1. HfZr3CN3 (Amm2), Pb substituting for Hf, 1 in 4: PBEsol lattice constant a 3.259 Å, b 6.522 Å, cell length c 9.225 Å, average bond length at the dopant site (6 nearest neighbors) 2.460 Å, change in average atomic volume 2.689 %
2. MnSb (P63/mmc), (10-10) surface, 6.9 Å film: vdW-DF2 calculated bandgap 0.00 eV
3. Al3BAs4 (P-43m): PBE (remark: doubtful) static dielectric constant 12.6
4. ZrSn2(010) surface (Fddd), film 7.3 angstroms in thickness: PET-OMAD-S (machine-learned potential) γ_surf 1.19 J m-2
5. AgSn2 (I4/mmm): PBEsol ΔHf 0.00 eV atom⁻¹
6. scheelite lanthanum niobate(001) surface, film 11.7 angstroms in thickness: rev-vdW-DF2 ionization energy 7.02 eV
7. 1T-iron(II) chloride, 2D slab, 2-layer slab: LDA magnetic moment per atom 1.33 μ_B/atom
8. TiNbRu2(110) surface (P4/mmm), film 8.6 angstroms in thickness: AM05 (remark: doubtful: it includes the strain energy of another functional's geometry) γ_surf 2.64 J m-2
9. In3Ga3Al4Sb10 (Pm): PET-OMAD-S (machine-learned potential) average volume per atom 30.5 A^3/atom
10. V2MoWO8 (P1): WC DOS within ~0.4 eV of EF 0.572 states/eV per atom, spin polarisation near the Fermi level 21.89 %, maximum spin magnetic moment on a single atom 1.294 μ_B
11. B1 rubidium fluoride(001) surface, film 17.2 angstroms in thickness: PBEsol calculated bandgap 5.02 eV; vs measured: bulk RbF (rock salt, Fm-3m): band gap 10.3 eV (mostly low-temperature values)
12. In3PAsSb (Imm2), (010) surface, 8.7 Å film: PBEsol γ_surf 0.52 J m-2